Calculated properties

Compound, Symmetry, Functional, Remark, Result
Cu3AsSe2S2, "Fmm2, no. 42", r²SCAN + SOC, "The undoped crystal's own electrons and holes change the coefficient by 10 μV/K or more up to 10²¹ per cm³ at 300 K, up to 10²¹ at 600 K and up to 10²¹ at 900 K, and the second set's often at heavier doping and lower temperature too. Those values hang on the overlap, and on giving electrons and holes the same relaxation time. r2SCAN can close a real gap", undoped carriers of each sign (300 K) 3.4e+20 per cm³; undoped carriers of each sign (600 K) 4.3e+20 per cm³; undoped carriers of each sign (900 K) 5.8e+20 per cm³
Ag6GeO4(SO4), "I41/amd, no. 141", r²SCAN + SOC, "The undoped crystal's own electrons and holes change the coefficient by 10 μV/K or more up to 10²⁰ per cm³ at 300 K, up to 10²⁰ at 600 K and up to 10²¹ at 900 K, and the second set's often at heavier doping and lower temperature too. Those values, of which some even have their sign reversed, hang on the gap, and on giving electrons and holes the same relaxation time. r2SCAN usually makes a gap too narrow. HSE06 gives these bands a gap of 0.78 eV", undoped carriers of each sign (300 K) 2e+19 per cm³; undoped carriers of each sign (600 K) 5.7e+19 per cm³; undoped carriers of each sign (900 K) 1.1e+20 per cm³
MgCd4O5, "I4/m, no. 87", HSE06 + SOC, -, undoped carriers of each sign (900 K) 3e+16 per cm³
tin disulfide, "R-3m, no. 166", r²SCAN + SOC, -, undoped carriers of each sign (900 K) 7.9e+15 per cm³
cesium silver indium chloride double perovskite, "Fm-3m, no. 225", r²SCAN + SOC, -, undoped carriers of each sign (900 K) 7e+15 per cm³
2H-calcium digermanide, -, HSE06 + SOC, -, undoped carriers of each sign (300 K) 2.2e+20 per cm³; undoped carriers of each sign (600 K) 2.4e+20 per cm³; undoped carriers of each sign (900 K) 2.6e+20 per cm³
Ta2NiRuSn2, I-42d, r²SCAN + SOC, "The undoped crystal's own electrons and holes change the coefficient by 10 μV/K or more up to 10¹⁹ per cm³ at 600 K and up to 10²⁰ at 900 K, and the second set's often at heavier doping and lower temperature too. Those values, of which some even have their sign reversed, hang on the gap, and on giving electrons and holes the same relaxation time. HSE06 gives these bands a gap of 0.64 eV", undoped carriers of each sign (300 K) 5.7e+15 per cm³; undoped carriers of each sign (600 K) 1.1e+18 per cm³; undoped carriers of each sign (900 K) 1.1e+19 per cm³
Sb2TeSe2, R-3m, HSE06 + SOC, -, undoped carriers of each sign (300 K) 2.2e+14 per cm³; undoped carriers of each sign (600 K) 1.7e+17 per cm³; undoped carriers of each sign (900 K) 2.6e+18 per cm³
BiPdSbO6, "P-31c, no. 163", r²SCAN + SOC, "The undoped crystal's own electrons and holes change the coefficient by 10 μV/K or more up to 10¹⁸ per cm³ at 900 K, and the second set's often at heavier doping and lower temperature too. Those values hang on the gap, and on giving electrons and holes the same relaxation time. r2SCAN usually makes a gap too narrow. HSE06 gives these bands a gap of 2.10 eV", undoped carriers of each sign (900 K) 1.6e+17 per cm³
TeSe2, "R-3m, no. 166", r²SCAN + SOC, "The undoped crystal's own electrons and holes change the coefficient by 10 μV/K or more up to 10¹⁹ per cm³ at 300 K, up to 10²⁰ at 600 K and up to 10²⁰ at 900 K, and the second set's often at heavier doping and lower temperature too. Those values, of which some even have their sign reversed, hang on the gap, and on giving electrons and holes the same relaxation time. r2SCAN usually makes a gap too narrow. HSE06 gives these bands a gap of 0.25 eV", undoped carriers of each sign (300 K) 5.4e+17 per cm³; undoped carriers of each sign (600 K) 6.3e+18 per cm³; undoped carriers of each sign (900 K) 2.3e+19 per cm³
Ba3Mg2Sb4, "C2/m, no. 12", HSE06 + SOC, -, undoped carriers of each sign (300 K) 2.6e+19 per cm³; undoped carriers of each sign (600 K) 5.1e+19 per cm³; undoped carriers of each sign (900 K) 8.1e+19 per cm³
SrSnS2, P21/c, HSE06 + SOC, -, undoped carriers of each sign (900 K) 6.9e+14 per cm³